DFT results

We ran HSE06 on a GaAuO2(01-12) slab (#166) (O termination above AuGa, from the bulk band edges) and found that its electron affinity is 4.39 eV.

We ran r2SCAN+rVV10 on a SbAsSe3(113) slab (#11) (Se termination above SbAsSe, Se and Se, from the bulk band edges) and found that its electron affinity is 4.87 eV.

When the Cr_Ta–Ta_Cr double antisite in Cr2Ta2C3 (#12) (charge: 0) is calculated with r2SCAN, the energy to exchange two nearby atoms is 1.22 eV.

We ran r2SCAN+rVV10 on InSbTe2 (#11) and found that its exfoliation energy is 29.8 meV/Å², its exfoliation energy is 74 meV/atom, its layer states at Fermi level is 0.17 per eV per atom, its layer band overlap is 0.58 eV and its layer work function is 4.01 eV.